Calculated properties

Formula	Symmetry	Method	Result
Al$_2$FeNi$_4$Ti	P4/mmm	r2SCAN	formation energy -0.48 eV per atom
Cu$_4$Ni$_8$Sc$_5$Sn$_{12}$Zr$_7$	Pm	r2SCAN	shear modulus 69 GPa; Young's modulus 173 GPa